Simulation summary

According to CCSD(T)//ωB97X-D3(BJ), the gas-phase silylation reaction Ga(CH3)3 + SiHCl3 → Ga(SiCl3)(CH3)2 + CH4 (remark: not checked against measurements; its basis overbinds saddles with such heavy atoms, so the barrier is probably too low) has an activation enthalpy at 298 K (from separated reactants, singlet path) of 132.4 kJ/mol.
At the PBE0-D3(BJ) level, the gas-phase reaction ZrCl3(NHEt) → ZrHCl3 + HN=CHMe (remark: not checked against measurements; the saddle lies below the separated products) shows an activation enthalpy at 298 K (one step) of 164.4 kJ/mol and an activation entropy at 298 K and 1 bar (one step) of -14 J/(mol K).
At the LDA on r²SCAN+rVV10 geometries level, a freestanding (011)-oriented ZrO2 thin film 8 cation layers thick, cut from the ferroelectric orthorhombic Pca2_1 phase (polar axis ∥ c, 1×2 cell (76 Å²), OH⁻ adsorption on the (+) face and H⁺ adsorption on the (−) face, 3 each per cell) (remark: not checked against measurements) shows an energy of the crystal that it was cut from relative to the bulk monoclinic (P21/c) phase of 40.1 meV per cation.
At the r²SCAN+rVV10//rev-vdW-DF2 level, the reaction TiI4* → TiI3* + I* on Al-terminated γ-TiAl(110) (remark: the same calculation in rev-vdW-DF2 missed its lab check; the energy of spin polarization is rev-vdW-DF2's; DFT didn't follow the whole path; the slab's lower magnetic state isn't used) shows an energy of the transition state relative to the gas-phase reactant of -0.84 eV.